Computed values

GLLB-SC predicts that Sc3InN4 (Cmmm) (+2% uniaxial strain along [001]) has a mean electron effective mass of 0.44 electron masses.
rev-vdW-DF2 predicts that orthorhombic GeS (Pnma) (-0.5% biaxial strain in the (100) plane) has a mean electron effective mass of 0.25 electron masses.
DFT-LDA predicts that antifluorite Rb2O (Fm-3m) has a mean electron effective mass of 0.33 electron masses.
GLLB-SC gives HgZn₂S₂Se (Imm2) a mean electron effective mass of 0.12 electron masses.
r²SCAN+rVV10 predicts that Ge₂SbGaS₅ (P3m1) (remark: doubtful: the gap is so narrow that the bands may be inverted) has a mean electron effective mass of 0.26 electron masses.
PBE+D3(BJ) gives Al₂SbBr (Cm) a mean electron effective mass of 0.49 electron masses.
optB88-vdW predicts that GeSi3C3Sn (C2) (+3% biaxial strain in the (001) plane) has a mean electron effective mass of 0.26 electron masses.
r2SCAN meta-GGA gives SiO2 (P6222) (+2% biaxial strain in the (10-10) plane, other dimensions held) a mean electron effective mass of 0.52 electron masses. When SiO2 (amorphous) is measured, the electron mass is 0.5 m_e (film, tunnelling effective mass, thermally grown thin oxide, Fowler-Nordheim tunnelling).